Calculated properties

| Crystal | Symmetry | Functional | Remark | N(E) within ~0.4 eV of EF [states/eV per atom] |
|---|---|---|---|---|
| ordered PtS₀.₂Se₁.₆Te₀.₂ | P3m1, trigonal | rev-vdW-DF2 | doubtful | 0.326 |
| PdPt₃Se₈ | R3̄m, rhombohedral | GFN1-xTB (tight binding) | - | 0.200 |
| ordered Ba₀.₅Ca₁.₅Au₃Cu | R3m, rhombohedral | PBEsol | - | 0.536 |
| AgPSe | Pnma, orthorhombic | MVS | - | 0.101 |